DFT results

[r2SCAN on HSE06 geometries] AlN (aluminium nitride), vanadium at the Al position, charge 0, spin 1, about C3v symmetry, nucleus: N with 3 Al at 1.87 to 1.89 Å and 1 V at 1.97 Å, 1.97 Å from the atom with the most spin, mean of 3 alike (remark: in a test radical the isotropic part was over 25% off the all-electron value): isotropic ¹⁴N hyperfine coupling a = -1.90 MHz, axial ¹⁴N hyperfine coupling b (A∥ = a + 2b) = -0.47 MHz